Simulation summary

| Crystal | Space group | Case | Theory | Remark | Result | experimental value |
|---|---|---|---|---|---|---|
| Sn2PbZnP3Sb | P1 | - | PBE0 | - | volume 27.4 Å³/atom | - |
| NiRuCoSc3 | I4/mmm | - | DFT (LDA) | - | theoretical bandgap 0.00 eV | - |
| Mg4KSb3 | R-3m | +2% biaxial strain in the (0001) plane | MACE-MPA-0+D3(BJ) (machine-learned potential) | - | lowest q = 0 optical phonon frequency ν_opt (minus sign if imaginary) 49.52 cm^-1 | - |
| SnVZr | I4/mmm | - | hybrid DFT (HSE06) | - | ΔHf -0.38 eV/atom | - |
| GaCuC4P2N2 | Cmm2 | - | DFT-PBEsol | - | electron effective mass 1.63 mₑ | - |
| Ta2SrSO5 | Cm | - | MACE-MPA-0 (machine-learned potential) | - | highest phonon frequency at q = 0 for the cell used in the calculation 684.9 cm^-1 | - |
| Ag3Te2 | P-3m1 | - | HISS | - | theoretical bandgap 0.00 eV | - |
| TiHfZrO | Immm | - | HSEsol | - | mean density of states in a window of roughly ±0.4 eV centred on EF 0.376 states/eV per atom | - |
| Al8CuTiW2 | P312 | - | MACE-MPA-0 (machine-learned potential) | without LO-TO splitting | highest phonon wavenumber at q = 0 (without LO–TO splitting) 320 cm^-1 | - |
| Sc2InAlN4 | Pm | +1.5% biaxial strain in the (010) plane | MN15 | - | theoretical smallest valence-to-conduction band gap at the same k-point 4.461 eV | - |
| NiPt2Pd | P4/mmm | - | r2SCAN+SOC | - | mean density of states in a window of roughly ±0.2 eV centred on EF 0.846 states/eV per atom; largest local magnetic moment (spin contribution) 1.016 Bohr magnetons; magnitude of the largest atomic orbital magnetic moment 0.067 Bohr magnetons | - |
| ZnAuNb4C2 | P-6m2 | - | PET-MAD-S 1.6 (machine-learned potential) | - | C44 74.23 GPa; Poisson's ratio (Hill) 0.325; longitudinal sound velocity vl (polycrystalline) 5.235 km s⁻¹; transverse acoustic velocity vT in polycrystalline form 2.663 km s⁻¹; elastic Debye temperature θD 363.4 K | - |
| BaMgTeSe | Pm | - | r2SCAN+D4 | doubtful | electron effective mass 0.57 mₑ | - |
| Li2SrO2 | I4_1/amd | - | DFT-PBEsol | - | ΔHf -2.09 eV/atom | - |
| SnGdN | P4/nmm | - | DFT-PBEsol | - | mean density of states in a window of roughly ±0.2 eV centred on EF 0.480 states/eV per atom; spin polarization around the Fermi energy 18.81 %; largest local magnetic moment (spin contribution) 6.754 Bohr magnetons | - |
| B2NAs | I-42d | - | DSH | - | theoretical smallest valence-to-conduction band gap at the same k-point 3.151 eV | - |
| Ir3Fe | P4/mmm | +2.4% biaxial strain in the (110) plane | TM | - | mean density of states in a window of roughly ±0.4 eV centred on EF 1.062 states/eV per atom; largest local magnetic moment (spin contribution) 2.807 Bohr magnetons; E_strained − E_unstrained 31.39 meV/atom; average in-plane stress (tensile positive) 14.73 GPa | - |
| Ba2LuFeO6 | Fm-3m | - | DFT-PBEsol | not the ground state | Poisson's ratio (Hill) 0.259; longitudinal sound velocity vl (polycrystalline) 5.984 km s⁻¹; transverse acoustic velocity vT in polycrystalline form 3.412 km s⁻¹; elastic Debye temperature θD 478.9 K | - |
| dicobalt boride (Co2B) | I4/mcm | +1.6% biaxial strain in the (001) plane | MACE-MPA-0 (machine-learned potential) | - | lowest q = 0 optical phonon frequency ν_opt (minus sign if imaginary) 153.4 cm^-1 | - |
| Sr2CuCoSi2 | P-4m2 | - | SevenNet-0 (machine-learned potential) | - | ΔHf -0.32 eV/atom | - |
| ordered AgBiSe0.5Te1.5 | C2/m | - | DFT (r2SCAN) | without LO-TO splitting | highest phonon wavenumber at q = 0 (without LO–TO splitting) 138 cm^-1 | - |
| magnesium orthosilicate (Mg2SiO4) | P-3m1 | - | DFT (LDA) | doubtful: it includes the strain energy of another functional's geometry | ΔHf -3.18 eV/atom | Mg2SiO4 (Pnma): formation enthalpy -2174 kJ/mol (298 K) |
| Ga5InP5Sb | P3m1 | - | HISS | - | volume 22.1 Å³/atom | - |
| ordered Rb0.5Na0.5ZnP | P-3m1 | - | SevenNet-0 (machine-learned potential) | - | C44 11.73 GPa; Poisson's ratio (Hill) 0.290; longitudinal sound velocity vl (polycrystalline) 4.162 km s⁻¹; transverse acoustic velocity vT in polycrystalline form 2.264 km s⁻¹; elastic Debye temperature θD 261.2 K | - |